the reaction cyclo[C(C)CCHCHCH]* → CCHCHCHCC* on Al/Sc-terminated Al3Sc(111) was studied in rev-vdW-DF2, where its C-C distance in the transition state (breaking bond) equals 1.99 Å, its magnitude of the transition state's imaginary frequency (rigid slab) equals 179 cm-1, its net Bader charge on the adsorbate in the transition state equals -2.91 e and its zero-point correction to the forward barrier equals -0.07 eV. Within r2SCAN on r2SCAN+rVV10 geometries, a surface Al atom (bonded to 4 O and F, and to Cl of the adsorbate; 1.7 Å below the adsorbate-free surface's top heavy atom) beside intact adsorbed ZrCl4 on amorphous Al₂O₃ with 7.2 F atoms/nm² (coverage 0.90 × 10¹⁴ cm⁻²) (remark: one small patch, and a learned potential made the glass; the surface is metastable, as it has a lower form; a bond of the surface opens) is found to have a Bader charge of Al (ground state) of 2.51 e and a Bader charge of Al (with the core hole, counting its charge) of 2.89 e.